Simulation summary

Formula, Space group, Case, lab value, Method, Remark, me* [m_0]
Cs3K2AgSb2, R-3m, -2.4% biaxial strain in the (10-10) plane, -, AM05, -, 0.18
OCl₂, "I4₁/amd, No. 141", -, -, rev-vdW-DF2, -, 0.66
Li₅NBr₂, "Immm, No. 71", -, -, PBEsol, -, 0.35
Sr2AuAsO6, C2/m, -, -, HSE06, -, 2.60
RbCN, "Pmmn, No. 59", -, -, LDA, -, 1.05
LaH₂Br, "R3̄m, No. 166", +2.25% shear strain between [11-20] and [0001], -, TASK, -, 2.51
TeAsI, "C2, No. 5", -, -, r2SCAN+D3(BJ), -, 0.41
C₇H₆N₄O, "P1̄, No. 2", -, -, rVV10, doubtful: the cell isn't fully relaxed, 5.53
La2Zr2O7, Fd-3m, "+2% biaxial strain in the (001) plane, other dimensions held", -, HISS, -, 0.78
C₂₀H₁₀Br₈O₄, "P1̄, No. 2", -, -, HSE06+D3(BJ), doubtful, 2.05
ZrMoWO₈, "Cm, No. 8", -, -, PBEsol, -, 0.85
N, "C2/m, No. 12", at 2 GPa, -, r2SCAN+D3(BJ), -, 1.56
RhC₆N₆H₃, "P3̄1m, No. 162", "+2.4% biaxial strain in the (0001) plane, other dimensions held", -, HSE06, -, 2.11
36H-SiC, P3m1, -, "SiC (alpha, wurtzite, P63mc): electron mass = 0.6 m_e (300 K)", HSE06, -, 0.48
Mg₂Cd₂ZnS₅, "Imm2, No. 44", -, -, r2SCAN, -, 0.22
MoW₃Te₈, "Imm2, No. 44", +2% biaxial strain in the (010) plane, -, rev-vdW-DF2, -, 0.62
C₂₀H₁₀N₂, "P1̄, No. 2", at 4.5 GPa, -, TASK, -, 2.07
Cs₂Li₂ZrSe₄, "C222, No. 21", -, -, r2SCAN, -, 1.06
Al2NbVO8, Pmma, +1.2% biaxial strain in the (001) plane, -, r2SCAN, doubtful, 4.12
C₁₂H₁₂S₄, "P2₁/c, No. 14", at 3 GPa, -, r2SCAN+D4, -, 6.29
Tl₂SnCl₆, "Fm3̄m, No. 225", -, -, mBJ, -, 0.65
SnTiCl₆, "Fm3̄m, No. 225", -, -, LDA, doubtful, 1.42
CsKTeSe, P3m1, -1.2% uniaxial strain along [11-20], -, SCAN, -, 0.37
C₈H₈OSe₂, "P1̄, No. 2", -, -, MGGAC, doubtful, 6.16
Rb₂SnH₅F, "I4mm, No. 107", +2.25% uniaxial strain along [100], -, PBEsol, -, 0.51
C6H6S6, P21/c, "+2.4% uniaxial strain along [010], other dimensions held", -, LDA, "doubtful: a control may not isolate what it is meant to, or may not be quite as described", 1.63
MgZn₃Se₃Te, "R3m, No. 160", -, -, PBEsol, -, 0.11
Hg₂Sn₂S₃Te, "Cm, No. 8", -, -, r2SCAN, doubtful: the gap is so narrow that the bands may be inverted, 0.27
β-SnSe, -, -3% biaxial strain in the (001) plane, -, r2SCAN, doubtful: the gap is so narrow that the bands may be inverted, 0.17
KHBr2, I4/mcm, +3% shear strain between [001] and [100], -, BEEF-vdW, -, 0.38
HfZr₂S₆, "C2/m, No. 12", -, -, r2SCAN+D3(BJ), doubtful, 0.66
CSe₂, "Cmce, No. 64", at 3 GPa, -, rVV10, -, 0.68